First-principles data

CuPtAl2 in Pmmm (on the lattice of IrPtAl2) was studied in mBEEF, where its density of states within about 0.2 eV of the Fermi energy equals 0.291 states/eV per atom and its mean carrier speed at the Fermi energy equals 8.088 10⁵ m/s.

Ba2CuO3 in Immm was studied in PBEsol, where its density of states within about 0.2 eV of the Fermi energy equals 0.115 states/eV per atom.